DFT results

RPBE ΔSCF on r2SCAN+rVV10 geometries gives a surface Cu atom (bonded to H and 9 Cu, and to Si of the adsorbate; 0.2 Å above the adsorbate-free surface's top heavy atom) beside the adsorbed product of the step SiH2* → SiH* + H* (earlier: SiH4 dissociates at its bond to H, then the fragment gives H to the face) on bare Cu(111) slab (areal coverage of 1.14 per square nanometer) (remark: its lab check passed, but had no case like this; the product may have lower forms) an EB(Cu 2p3/2) (EF = 0, calibrated to one experimental line) of 932.72 eV and a Cu 2p3/2 BE shift from the substrate signal of -0.09 eV.